Simulation summary

Compound & Case & Method & Remark & Surface work function in the presence of the adsorbate [eV] \\
\hline
bare Al(111) & reacted N2O (split into N2 (with no bond to the surface) and O (on Al)), coverage 0.91 per nm² & r2SCAN on r2SCAN+rVV10 geometries & other products may be lower & 4.05 \\
bare Pt(111) surface & reacted dicobalt hexacarbonyl tert-butylacetylene (split into C12H9Co2O6 (on Pt) and H (on Pt)), areal coverage of 0.94 per square nanometer & r2SCAN on r2SCAN+rVV10 geometries & other products may be lower & 5.58 \\